Task: estimate the ωB97M-V//ωB97X-D3(BJ) result for the gas-phase dissociative ionization e⁻ + RhH(PF3)2 → RhH(PF3) + PF3⁺ + 2 e⁻ (remark: not checked against measurements).
Answer: thermochemical threshold energy at 0 K 12.85 eV

Task: estimate the ωB97M-V//ωB97X-D3(BJ) result for the gas-phase dissociative ionization e⁻ + OsCl4 → OsCl3 + Cl⁺ + 2 e⁻ (remark: not checked against measurements; a ground state's spin is unsure).
Answer: thermochemical threshold energy at 0 K 15.67 eV

Q: What does CCSD(T)//ωB97X-D3(BJ) give for the gas-phase dissociative ionization e⁻ + (CF3)2C=CH2 → CF3CCH2⁺ + CF3 + 2 e⁻ (parent molecule: hexafluoroisobutene)?
A: The thermochemical threshold energy at 0 K is 13.88 eV.

Task: estimate the ωB97M-V//ωB97X-D3(BJ) result for the gas-phase electron–WHCl₂ collision process yielding the WCl₂⁺ fragment ion, a neutral H atom and 2 free electrons (remark: not checked against measurements).
Answer: thermochemical threshold energy at 0 K 11.04 eV

Q: What does PBE0-D3(BJ)//ωB97X-D3(BJ) give for the gas-phase dissociative electron attachment e⁻ + Si(vinyl)F3 → Si(vinyl)F2 + F⁻ (remark: not checked against measurements)?
A: The thermochemical threshold energy at 0 K is 3.52 eV.

Q: What does PBE0-D3(BJ)//ωB97X-D3(BJ) give for the gas-phase ion-pair formation e⁻ + Ga(NEt2) → Ga⁻ + NEt2⁺ (rearranged) + e⁻ (remark: not checked against measurements; an atom's spin-orbit lowering may be too small)?
A: The thermochemical threshold energy at 0 K is 7.82 eV.

Q: What does r2SCAN-D4//ωB97X-D3(BJ) give for the gas-phase dissociative electron attachment e⁻ + Zr(OMe)4(NH3) → Zr(OMe)3(NH3) + OCH3⁻ (remark: not checked against measurements)?
A: The thermochemical threshold energy at 0 K is 3.20 eV.

Q: What does r2SCAN-D4//ωB97X-D3(BJ) give for the gas-phase dissociative electron attachment e⁻ + SF2Cl → SF2⁻ + Cl (remark: not checked against measurements)?
A: The thermochemical threshold energy at 0 K is -0.12 eV.

Task: estimate the CCSD(T)//ωB97X-D3(BJ) result for the gas-phase dissociative ionization e⁻ + GeEt3 → GeEt2 + C2H5⁺ + 2 e⁻ (remark: not checked against measurements).
Answer: thermochemical threshold energy at 0 K 10.06 eV

Q: What does CCSD(T)//ωB97X-D3(BJ) give for dissociative ionization of gaseous B(NH₂)₂ to B(NH₂)⁺ + NH₂ + 2e⁻ by electron impact (remark: not checked against measurements)?
A: The thermochemical threshold energy at 0 K is 12.86 eV.

Task: estimate the ωB97M-V//ωB97X-D3(BJ) result for the gas-phase dissociative electron attachment e⁻ + AlCl2(NEt2) → AlCl(NEt2)⁻ + Cl (remark: not checked against measurements).
Answer: thermochemical threshold energy at 0 K 3.33 eV

Q: What does r2SCAN-D4//ωB97X-D3(BJ) give for the gas-phase ion-pair formation e⁻ + Rh(OMe)3 → Rh(OMe)2⁻ (rearranged) + OCH3⁺ (rearranged) + e⁻ (remark: not checked against measurements)?
A: The thermochemical threshold energy at 0 K is 8.29 eV.

Task: estimate the CCSD(T)//ωB97X-D3(BJ) result for the gas-phase electron–OsOF₃ collision process yielding the OsF₃⁺ fragment ion, a neutral O atom and 2 free electrons (remark: not checked against measurements; some of this molecule's thresholds have a large triples correction).
Answer: thermochemical threshold energy at 0 K 15.21 eV

Q: What does r2SCAN-D4//ωB97X-D3(BJ) give for the electron-induced heterolytic cleavage SiH₂F → SiHF⁺ + H⁻ in the gas phase (remark: not checked against measurements)?
A: The thermochemical threshold energy at 0 K is 11.26 eV.

Q: What does CCSD(T)//ωB97X-D3(BJ) give for the gas-phase dissociative ionization e⁻ + MoCl2(OMe) → MoCl2⁺ + OCH3 + 2 e⁻ (remark: not checked against measurements)?
A: The thermochemical threshold energy at 0 K is 12.56 eV.

Task: estimate the r2SCAN-D4//ωB97X-D3(BJ) result for the gas-phase ion-pair formation e⁻ + SnMe2I → SnMe2⁺ + I⁻ + e⁻ (remark: not checked against measurements).
Answer: thermochemical threshold energy at 0 K 6.57 eV

Q: What does CCSD(T)//ωB97X-D3(BJ) give for the dissociation of an isolated BClI₂ molecule into BClI and I⁻ upon capture of a free electron (remark: not checked against measurements)?
A: The thermochemical threshold energy at 0 K is 0.36 eV.

Q: What does r2SCAN-D4//ωB97X-D3(BJ) give for the dissociation of an isolated GeBrI₃ molecule into GeBrI₂ and I⁻ upon capture of a free electron (remark: not checked against measurements)?
A: The thermochemical threshold energy at 0 K is -0.79 eV.

Task: estimate the PBE0-D3(BJ)//ωB97X-D3(BJ) result for the appearance of H⁺ from gaseous IrHCl₃ under electron impact (co-products: IrCl₃ + 2 e⁻) (remark: not checked against measurements).
Answer: thermochemical threshold energy at 0 K 16.23 eV

Q: What does B2GP-PLYP-D3(BJ)//ωB97X-D3(BJ) give for dissociative electron attachment to gas-phase SF₂Cl yielding SFCl⁻ + F (remark: not checked against measurements)?
A: The thermochemical threshold energy at 0 K is 0.20 eV.

Task: estimate the ωB97M-V//ωB97X-D3(BJ) result for the gas-phase ion-pair formation e⁻ + VO(OiPr)2 → V(OiPr)2⁺ + O⁻ + e⁻ (remark: not checked against measurements).
Answer: thermochemical threshold energy at 0 K 11.20 eV

Q: What does B2GP-PLYP-D3(BJ)//ωB97X-D3(BJ) give for the gas-phase dissociative electron attachment e⁻ + C6H5F → Ph + F⁻ (parent molecule: fluorobenzene) (remark: not checked against measurements)?
A: The thermochemical threshold energy at 0 K is 2.05 eV.

Task: estimate the ωB97M-V//ωB97X-D3(BJ) result for the gas-phase dissociative electron attachment e⁻ + V(NEtMe)2 → V(NEtMe)⁻ + NEtMe (remark: not checked against measurements).
Answer: thermochemical threshold energy at 0 K 2.63 eV

Task: estimate the r2SCAN-D4//ωB97X-D3(BJ) result for the gas-phase dissociative ionization e⁻ + GeCl3(NMe2) → GeCl3⁺ + NMe2 + 2 e⁻ (remark: not checked against measurements).
Answer: thermochemical threshold energy at 0 K 11.34 eV